Within HSE06 hybrid DFT, Co2YBSi in I4mm is found to have a formation energy of -0.46 eV/atom.
Zr6IrPd in I4/mmm was studied in rVV10, where its formation energy equals -0.43 eV/atom.
Ag2SiSe3 in Imm2 was studied in DFT (PBEsol), where its formation energy equals -0.20 eV/atom.
Zn2Hg2SeS3 in C2 was studied in PET-OMAD-S (machine-learned potential), where its formation energy equals -0.48 eV/atom.